Computed values

r2SCAN+rVV10 gives tetragonal In₅Bi₃ (I4/mcm) a highest phonon frequency of 109 cm-1, a mean phonon frequency of 60 cm-1, a Debye temperature of the mean phonon frequency of 115 K, a widest phonon gap of 0 cm-1, a zero point energy of 11.1 meV/atom and an isochoric specific heat at 298 K of 0.165 J/(g K).

HSE06+SOC predicts that electron carriers in trigonal Mg₂Al₂Te₂S₃ (P3̄m1) has a Seebeck coefficient at 600 K (doping 1e+18 per cm³) of -602 μV/K, a Seebeck coefficient at 600 K (doping 1e+19 per cm³) of -405 μV/K, a Seebeck coefficient at 600 K (doping 1e+20 per cm³) of -216 μV/K and a Seebeck coefficient at 600 K (doping 1e+21 per cm³) of -72 μV/K.

r2SCAN+SOC predicts that electron carriers in monoclinic Mg₃Hf₂TiN₆ (C2/m) (remark: The undoped crystal's own electrons and holes change the coefficient by 10 μV/K or more up to 10¹⁸ per cm³ at 900 K, and the second set's often at heavier doping and lower temperature too. Those values hang on the gap, and on giving electrons and holes the same relaxation time. r2SCAN usually makes a gap too narrow. HSE06 gives these bands a gap of 1.73 eV) has a Seebeck coefficient at 900 K (doping 1e+18 per cm³) of -632 μV/K, a Seebeck coefficient at 900 K (doping 1e+19 per cm³) of -472 μV/K, a Seebeck coefficient at 900 K (doping 1e+20 per cm³) of -279 μV/K and a Seebeck coefficient at 900 K (doping 1e+21 per cm³) of -107 μV/K.

r²SCAN predicts that triclinic LuMoO₄Cl (P1̄) has an energy above hull of 0.0 meV/atom, a cohesive energy of 5.93 eV/atom and a density of 5.26 g/cm³.